Computed values

Within DFT (PBEsol), NbPt₈ in I4/mmm is found to have a lowest optical phonon at the zone centre (negative if imaginary) of 91.55 cm⁻¹. Mn2AlSi in P4/mmm was studied in DFT (PBEsol), where its lowest optical phonon at the zone centre (negative if imaginary) equals 215.7 cm⁻¹. Within DFT (PBEsol), Sc₂PtSn in P4/mmm is found to have a lowest optical phonon at the zone centre (negative if imaginary) of 67.84 cm⁻¹. LaIrGeN in P4/nmm was studied in SevenNet-l3i5 (machine-learned potential), where its lowest optical phonon at the zone centre (negative if imaginary) equals -25.16 cm⁻¹.